First-principles data

| Crystal | Space group | Theory | Result |
|---|---|---|---|
| triclinic AgOF | P-1, triclinic | GW (G0W0@r²SCAN) | calculated least direct gap 2.41 eV; quasiparticle weight at valence top 0.68; quasiparticle weight at conduction bottom 0.67 |
| La2MgPdO6 | R-3 | HSE | calculated least direct gap 3.52 eV; calculated band gap with spin-orbit coupling 3.52 eV |
| triclinic C24H38N6O4P2PdS4 | P-1, triclinic | HSE | calculated least direct gap 3.25 eV; calculated band gap with spin-orbit coupling 3.24 eV |
| orthorhombic barium neptunium sulfide (Ba2NpS4) | Pbam, orthorhombic | HSE | calculated least direct gap 2.47 eV |
| rhombohedral potassium gadolinium chloride (K3GdCl6) | R-3, rhombohedral | r²SCAN+rVV10 | calculated least direct gap 4.62 eV |
| trigonal calcium antimonide (Ca3Sb2) | P-3m1, trigonal | HSE | calculated least direct gap 1.94 eV; calculated band gap with spin-orbit coupling 1.28 eV; calculated least direct gap with spin-orbit coupling 1.90 eV |
| BaB2Te2S6 | P-1 | HSE | calculated least direct gap 1.32 eV; calculated band gap with spin-orbit coupling 1.27 eV; calculated least direct gap with spin-orbit coupling 1.35 eV |
| Ca3Se2S | P-3m1 | HSE | calculated least direct gap 3.95 eV; calculated band gap with spin-orbit coupling 2.87 eV; calculated least direct gap with spin-orbit coupling 3.89 eV |
| monoclinic sodium yttrium protactinium sulfide (Na2Y2PaS6) | C2/m, monoclinic | HSE | calculated least direct gap 1.87 eV |
| monoclinic KCmSiS4 | P21, monoclinic | HSE | calculated least direct gap 3.87 eV; calculated band gap with spin-orbit coupling 3.55 eV |
| triclinic C16H10S2 | P-1, triclinic | HSE | calculated least direct gap 3.71 eV; calculated band gap with spin-orbit coupling 3.69 eV |
| rhombohedral Ni5Nb(PO4)6 | R3, rhombohedral | HSE | calculated least direct gap 1.05 eV |
| monoclinic Ba6AsP2Cl3 | C2/m, monoclinic | HSE | calculated least direct gap 1.80 eV; calculated band gap with spin-orbit coupling 1.75 eV |
| triclinic C9H16B9CoP2 | P-1, triclinic | HSE | calculated least direct gap 2.89 eV; calculated band gap with spin-orbit coupling 2.85 eV |
| trigonal rubidium potassium thallium hydride (Rb3KTl2H6) | P-3m1, trigonal | HSE | calculated least direct gap 2.85 eV; calculated band gap with spin-orbit coupling 2.32 eV; calculated least direct gap with spin-orbit coupling 2.62 eV |
| monoclinic potassium copper gold antimonide (K4CuAuSb2) | C2/m, monoclinic | HSE | calculated least direct gap 1.81 eV; calculated band gap with spin-orbit coupling 1.56 eV; calculated least direct gap with spin-orbit coupling 1.75 eV |